First-principles data

ThAg2P2 [P-3m1] by HSE06 → calculated minimum direct energy gap 1.80 eV, calculated band gap with SOC 1.34 eV, calculated smallest direct gap including spin–orbit coupling (SOC) 1.78 eV
Pr₂O₂S [P-3m1, trigonal] by HSE06 (remark: 4f levels left out) → calculated minimum direct energy gap 4.52 eV
Rb₂KRuO₄ [C2, monoclinic] by HSE06 → calculated minimum direct energy gap 2.23 eV
RbPmF₄ [Pnma, orthorhombic] by HSE06 (remark: 4f levels left out) → calculated minimum direct energy gap 9.27 eV
Li₂TlBiCl₆ [R-3, rhombohedral] by HSE06 → calculated minimum direct energy gap 4.10 eV, calculated band gap with SOC 3.07 eV, calculated smallest direct gap including spin–orbit coupling (SOC) 3.07 eV
C₄H₈AsOPS₂ [P-1, triclinic] by HSE06 → calculated minimum direct energy gap 4.26 eV, calculated band gap with SOC 4.16 eV
Rb2PbSnO4 [Pmn21] by HSE06 → calculated minimum direct energy gap 3.70 eV, calculated band gap with SOC 3.53 eV, calculated smallest direct gap including spin–orbit coupling (SOC) 3.53 eV
AgSnO(AsO4) [C2/c] by HSE06 → calculated minimum direct energy gap 2.46 eV, calculated band gap with SOC 2.25 eV, calculated smallest direct gap including spin–orbit coupling (SOC) 2.40 eV
MgMnInO₄ [P4₁22, tetragonal] by HSE06 → calculated minimum direct energy gap 2.65 eV
KAlH₄ [Pnma, orthorhombic] by HSE06 → calculated minimum direct energy gap 6.22 eV, calculated band gap with SOC 6.22 eV
ScGeNbO₆ [P4₂nm, tetragonal] by HSE06 → calculated minimum direct energy gap 3.65 eV, calculated band gap with SOC 3.65 eV
K₅AsS₄F₂ [Amm2, orthorhombic] by HSE06 → calculated minimum direct energy gap 3.18 eV, calculated band gap with SOC 3.18 eV
RbPuBrCl₃ [C2/m, monoclinic] by HSE06 → calculated minimum direct energy gap 3.30 eV
Ba₄TeSe₃ [Pmmm, orthorhombic] by HSE06 → calculated minimum direct energy gap 2.55 eV, calculated band gap with SOC 2.35 eV, calculated smallest direct gap including spin–orbit coupling (SOC) 2.35 eV
AgZn2AlS4 [I-42m] by GW (G0W0 from r²SCAN) → calculated minimum direct energy gap 3.39 eV, quasiparticle residue at the top of the valence band 0.78, Z_CBM 0.81, calculated band gap with SOC 3.39 eV, calculated smallest direct gap including spin–orbit coupling (SOC) 3.39 eV
CsCuScF₆ [Imma, orthorhombic] by HSE06 → calculated minimum direct energy gap 4.68 eV
C₈H₈N₂O₂ [P-1, triclinic] by HSE06 → calculated minimum direct energy gap 3.86 eV, calculated band gap with SOC 3.86 eV
KHo(SO4)2·H2O [P21/c] by HSE06 (remark: 4f levels left out) → calculated minimum direct energy gap 7.63 eV
AgAlSnS₄ [Imma, orthorhombic] by HSE06 → calculated minimum direct energy gap 1.46 eV, calculated band gap with SOC 1.41 eV, calculated smallest direct gap including spin–orbit coupling (SOC) 1.44 eV
RbKMnSe2S [C2/m] by HSE06 → calculated minimum direct energy gap 1.03 eV
K₂SrZrSe₄ [P2/m, monoclinic] by r²SCAN+rVV10 → calculated minimum direct energy gap 1.09 eV
CsNaPH [P3m1, trigonal] by HSE06 → calculated minimum direct energy gap 2.15 eV, calculated band gap with SOC 1.99 eV
LaSbO4 [P21/c] by HSE06 → calculated minimum direct energy gap 4.09 eV, calculated band gap with SOC 4.05 eV, calculated smallest direct gap including spin–orbit coupling (SOC) 4.09 eV
EuSc₂Se₄ [Pnma, orthorhombic] by r²SCAN → calculated minimum direct energy gap 0.15 eV
NaAgGa2S4 [I-4] by HSE06 → calculated minimum direct energy gap 2.94 eV, calculated band gap with SOC 2.92 eV
Ba₃NiRu₂O₉ [P-3m1, trigonal] by HSE06 → calculated minimum direct energy gap 2.47 eV
Rb₂TeS [Pnma, orthorhombic] by HSE06 → calculated minimum direct energy gap 2.73 eV, calculated band gap with SOC 2.64 eV, calculated smallest direct gap including spin–orbit coupling (SOC) 2.67 eV
BaSrGa₄O₈ [P-31m, trigonal] by r²SCAN → calculated minimum direct energy gap 3.51 eV
Ag₂AuPS₄ [Fmm2, orthorhombic] by HSE06 → calculated minimum direct energy gap 2.44 eV, calculated band gap with SOC 2.11 eV, calculated smallest direct gap including spin–orbit coupling (SOC) 2.44 eV
Na₃GeTe₃ [P2₁/c, monoclinic] by r²SCAN+rVV10 → calculated minimum direct energy gap 1.62 eV, calculated band gap with SOC 1.57 eV
KNpS₂ [R-3m, rhombohedral] by HSE06 → calculated minimum direct energy gap 1.38 eV
Sr5P8 [C2/m] by HSE06 → calculated minimum direct energy gap 1.91 eV, calculated band gap with SOC 1.87 eV